compound & space group & theory & result \\
\hline
HfPt4Cu & P4/mmm & GGA-PBE & volume 15.6 Å^3/atom \\
ordered BaI$_{1.6}$Cl$_{0.4}$ & Immm & GGA-PBE & volume 55.2 Å^3/atom \\
BCsLi$_2$P$_2$ & I4/mmm & HSE06, on r2SCAN's cells & pressure coefficient of the HSE06 band gap -30.1 meV per GPa \\
CaGd2TlN & Imma & r²SCAN & formation energy -0.98 eV/atom \\
Ge2H7Cl3 & P1 & HSE & calculated VBM–CBM gap 6.34 eV \\
Pd4CuHg2Sn & P4/mmm & r²SCAN & elastic shear modulus 33 GPa; elastic modulus (E) 92 GPa \\
F$_5$Lu$_2$ORb & I$\bar{4}$m2 & r²SCAN & density ρ 6.89 g/cm^3; E$_{compound}$ − E$_{competing}$ phases 66 meV per atom; cohesive energy 5.77 eV/atom \\
YAu6In & Pmm2 & GGA-PBE & density ρ 14.72 g/cm^3; E$_{compound}$ − E$_{competing}$ phases 34 meV per atom; cohesive energy 3.49 eV/atom; DOS(E$_F$) 0.36 per eV per atom \\